DFT results

At the r2SCAN level, an additional germanium atom in the amorphous Ru₅₀Ti₅₀ matrix (relaxed from the largest voids, mean over sites) (remark: a learned potential made the glass) shows a QTAIM charge of Ge at the equilibrium position of -0.61 e, a V_Bader(Ge) at the energy minimum of 16.4 Å³, a m_Ge at the local minimum of 0 Bohr magnetons and a shortest Ge–X distance (X = any atom), relaxed geometry of 2.45 Å.
At the r2SCAN level, Ge replacing Si neighboring P replacing Si in 4H-silicon carbide (4H polytype, charge +1, on the Si site with 4 C at 1.89 to 1.90 Å and the Si site with 4 C at 1.88 to 1.89 Å, atom: Ge with 4 C at 1.95 to 1.99 Å, part of the defect) shows a Ge Bader charge q (ground state) of 1.50 e.
At the r2SCAN on r2SCAN+rVV10 geometries level, a surface Ge atom (bonded to 3 Ge, and to Al of the adsorbate; 0.2 Å below the adsorbate-free surface's top heavy atom; one of 2 alike) beside the adsorbed product of the step AlMe3 → AlMe2* + Me* on pristine p(2×2)-reconstructed Ge(100) with buckled dimers (coverage 0.78 per nm²) (remark: the product may have lower forms) shows a ground-state QTAIM charge of Ge of -0.41 e, a Bader charge on Ge in the core-hole state, including the charge of the hole of -0.64 e and a range of initial-state Ge 3d5/2 core-level shifts among like atoms (max − min) of 0.20 eV.
According to r2SCAN, one excess Ge atom in zirconium disilicide (ZrSi₂) [#63] (having taken the site of one Si, which it pushed off) has a partial charge on germanium from Bader analysis of -0.63 e, a Ge magnetic moment of 0 Bohr magnetons, a relaxation volume ΔV_rel of 17.6 Å³, a shortest germanium-silicon distance of 2.51 Å and a shortest germanium-zirconium distance of 2.81 Å.
At the r2SCAN level, substitutional Ge on the Ti site in amorphous Ti₃₅Al₁₅N₅₀ (mean over sites) (remark: a learned potential made the glass) shows an atoms-in-molecules (AIM) charge on Ge of 1.24 e, a Bader volume of Ge of 12.5 Å³, a μ(Ge) of 0 Bohr magnetons and a distance from Ge to its nearest neighbor of 1.92 Å.
At the r2SCAN level, Ge replacing N in hafnium nitride (HfN) [#225] shows a partial charge on germanium from Bader analysis of -1.82 e, a Ge magnetic moment of 0 Bohr magnetons, a relaxation volume ΔV_rel of 15.5 Å³ and a shortest germanium-hafnium distance of 2.43 Å.
According to r2SCAN, Ge replacing Y neighboring an Y vacancy defect in C-type yttrium oxide (charge -2, on the Y site with 6 O at 2.28 Å and the Y site with 6 O at 2.25 to 2.33 Å, atom: Ge with 4 O at 1.76 to 1.82 Å, part of the defect) has a Ge Bader charge q (ground state) of 2.37 e.
At the r2SCAN on r2SCAN+rVV10 geometries level, a surface Ge atom (bonded to H and 2 Ge, and to C of the adsorbate; 0.1 Å above the adsorbate-free surface's top heavy atom) beside reacted C2H2 (inserted into a surface Ge-Si bond) on Si₀.₅Ge₀.₅(100)-(2×1) with the dangling bond of every dimer atom saturated by one H (coverage 0.82 per nm²) (remark: one random arrangement of the alloy; other products may be lower) shows a ground-state QTAIM charge of Ge of 0.68 e and a Bader charge on Ge in the core-hole state, including the charge of the hole of 0.47 e.
According to r2SCAN, cleavage fracture on a (101̄0) plane decorated with Ge_Al substitutional defects in aluminum nitride (AlN) [#186] (wurtzite structure, 1.62 Ge per nm² or 1 per 4 primitive cells of the plane, neutral cell, cut between atomic planes 1.79 Å apart, with Al and N outermost on both sides, with Ge on the relaxed surface after cleaving) has a partial charge on germanium from Bader analysis of 1.44 e, a shortest germanium-nitrogen distance of 1.813 Å, a vertical position of Ge with respect to the outermost host atom (positive outward) of 0.16 Å and a Ge magnetic moment of 0.29 Bohr magnetons.
At the r2SCAN level, Ge replacing Ti in titanium carbide (TiC) [#225] shows a partial charge on germanium from Bader analysis of 1.64 e, a Ge magnetic moment of 0 Bohr magnetons and a shortest germanium-carbon distance of 2.16 Å.